Calculated properties

When a surface Rh atom (bonded to 9 Rh, and to Cl and Si of the adsorbate; 0.1 Å above the adsorbate-free surface's top heavy atom; one of 2 alike) beside reacted Si2Cl6 (split into 2 × Cl2Si (on Rh) and 2 × Cl (on Rh)) on bare Rh(111) (coverage 1.01 per nm²) is calculated with r2SCAN+rVV10 (remark: other products may be lower), the lower end of the Rh–Rh bond-length range is 2.64 Å, the maximum bond distance r_max(Rh–Rh) is 2.73 Å, the length of the Rh-Cl bond to the adsorbed species is 2.58 Å and the length of the Rh-Si bond to the adsorbed species is 2.84 Å.